DFT results

Ti<sub>4</sub>Ru<sub>2</sub>CoCu [No. 38] by PET-OMat-S (machine-learned potential) → lowest q = 0 optical phonon frequency ν<sub>opt</sub> (minus sign if imaginary) 110.6 cm-1
MnFeCo<sub>3</sub>Ni<sub>3</sub> [No. 66] by HSE06 → calculated bandgap energy 0.00 eV
AgHF<sub>2</sub> (silver bifluoride) [No. 194] by SevenNet-0 (machine-learned potential) → Hill shear modulus 3.98 GPa, Young's modulus (Voigt–Reuss–Hill average) 11.51 GPa, elastic constant C<sub>11</sub> 37.76 GPa, elastic constant C<sub>12</sub> 30.82 GPa, elastic constant C<sub>13</sub> 35.48 GPa, elastic constant C<sub>33</sub> 58.67 GPa
Au2Cu2SnBi [Cmmm] by v2-sregTM → density of states N(E) averaged over approximately E<sub>F</sub> ± 0.4 eV 0.349 states/eV per atom
TiSiO<sub>4</sub> (titanium orthosilicate) [No. 216] by SevenNet-l3i5 (machine-learned potential) → ΔE<sub>f</sub> -2.90 eV atom⁻¹
TaTi3P4 [C2], at 16 GPa by r²SCAN → longest center-to-vertex distance in the P coordination polyhedron 2.485 Å, (V − V<sub>0</sub>)/V<sub>0</sub> -8.188 %
C<sub>6</sub>H<sub>4</sub>S<sub>4</sub> [No. 14], under 4.5 GPa pressure by r2SCAN+D3(BJ) → electron effective mass m* 0.99 m_0
C<sub>8</sub>H<sub>9</sub>NSe [No. 2], (001) biaxial strain, ε<sub>∥</sub> = +1.5%, ε<sub>⊥</sub> = 0 by PET-OMat-S+D3(BJ) (machine-learned potential) (remark: doubtful: the cell isn't fully relaxed) → strain energy per atom 0.397 meV per atom, mean in-plane normal stress in the tension-positive convention 0.325 GPa
K<sub>2</sub>MgGeS<sub>4</sub> [No. 121] by BLYP+D3 → lowest q = 0 optical phonon frequency ν<sub>opt</sub> (minus sign if imaginary) 62.66 cm-1
La<sub>4</sub>CoBi<sub>2</sub> [No. 139] by SevenNet-l3i5 (machine-learned potential) → Hill shear modulus 9.36 GPa, Young's modulus (Voigt–Reuss–Hill average) 26.44 GPa, elastic constant C<sub>11</sub> 66.84 GPa, elastic constant C<sub>12</sub> 37.81 GPa, elastic constant C<sub>13</sub> 40.72 GPa, elastic constant C<sub>33</sub> 88.30 GPa
Cd4GeSiO8 [P2/m], +0.8% biaxial strain in the (010) plane by rev-vdW-DF2 → mean atomic volume 11.7 A^3/atom
In2Cu2Sn3 [I4/mmm] by PET-OMat-S (machine-learned potential) (remark: without LO-TO splitting) → highest optical phonon frequency at Γ 113 cm-1
C<sub>34</sub>H<sub>44</sub> [No. 2], under 3 GPa pressure by r2SCAN+rVV10 (remark: doubtful) → m<sub>h</sub>* (harmonic average over directions) 3.763 m_0
BaCa<sub>2</sub>CuSi<sub>2</sub>O<sub>8</sub> [No. 164] by PBEsol → spectral reflectance at 589 nm 10.56 %, n at 589 nm 1.917, extinction coefficient k at 589 nm 0.253, n at 193 nm 2.470, extinction coefficient k at 193 nm 0.597
SnGeC<sub>4</sub> [No. 156] by PBEsol → mean atomic volume 10.8 A^3/atom
Ru<sub>2</sub>CoAl [No. 123] by r²SCAN → density of states N(E) averaged over approximately E<sub>F</sub> ± 0.2 eV 0.757 states/eV per atom, average Fermi velocity 3.632 10⁵ m/s, spin polarization around the Fermi energy -1.32 %, Hill shear modulus 121.3 GPa, Young's modulus (Voigt–Reuss–Hill average) 309.4 GPa, elastic constant C<sub>11</sub> 405.9 GPa
Cd3SnSeTe3 [R3m] by HSE06 (remark: doubtful: it includes the strain energy of another functional's geometry) → ΔE<sub>f</sub> -0.41 eV atom⁻¹
WCo4NiSi9 [R3m], -3.6% uniaxial strain along [1-100] by MACE-MPA-0 (machine-learned potential) → strain energy per atom 10.18 meV per atom, σ (uniaxial, tension positive) -6.746 GPa
Ba<sub>2</sub>AgAu<sub>4</sub>Sb<sub>3</sub> [No. 115] by r²SCAN → ΔE<sub>f</sub> -0.66 eV atom⁻¹
Ag<sub>5</sub>Au<sub>2</sub> [No. 12], biaxially strained by +1% in the (100) plane by r²SCAN → mean atomic volume 17.5 A^3/atom
LaCoAl<sub>6</sub> [No. 123] by HSE03 (remark: without LO-TO splitting) → highest optical phonon frequency at Γ 421 cm-1
YHf2Al4 [I4/mmm] by BEEF-vdW → calculated bandgap energy 0.00 eV
BaSeBr [No. 71], in the BaSBr lattice by HSE06 → calculated bandgap energy 2.70 eV
Ba<sub>2</sub>TlVO<sub>6</sub> [No. 148] by r²SCAN (remark: doubtful) → static relative permittivity 90.1